Crystal, Case, Method, Remark, "Binding energy of the Ru 3d5/2 photoemission line (zero at the Fermi level, calibrated using one measured line) [eV]", Ru 3d5/2 chemical shift referenced to the substrate's own Ru 3d5/2 line [eV]
"Ru(0001), with a quarter layer of O in hcp hollows (2×2)", "surface Ru atom (bonded to 9 Ru, and to Cl of the adsorbate; 1.2 Å below the adsorbate-free surface's top heavy atom) beside intact adsorbed AlCl3, coverage 0.99 per nm²", RPBE ΔSCF on r2SCAN+rVV10 geometries, "its lab check passed, but had no case like this", 279.69, -0.31